Simulation summary

Q: What does LAK give for Nb3CoNi2Si3 (P3m1) (remark: doubtful: it includes the strain energy of another functional's geometry)?
A: The E_form is -0.11 eV per atom.

Task: estimate the r2SCAN+D3(BJ) result for HfPtSSe3 (Cm).
Answer: E_form -1.00 eV per atom

Task: estimate the MACE-MPA-0 (machine-learned potential) result for MgCd4Zn3S8 (P3m1).
Answer: E_form -0.78 eV per atom

Q: What does AM05 give for Hf3NbC2N2 (R3m) (remark: doubtful: it includes the strain energy of another functional's geometry)?
A: The E_form is -1.43 eV per atom.